tetragonal BaTiO3 (space group P4mm), Y on Ti's site by hybrid DFT (HSE06) (remark: the perfect host is probably unstable at 0 K) → d_NN(Y–O) at q = +1 2.15 Å, Y displacement from the ideal lattice site, charge state +1 0.08 Å
indium gallium zinc oxide (space group R3m), yttrium-on-indium substitution (Y_In) by DD-RSH-CAM (remark: this charge state isn't settled) → d_NN(Y–O) at q = +2 2.15 Å, Y displacement from the ideal lattice site, charge state +2 0.38 Å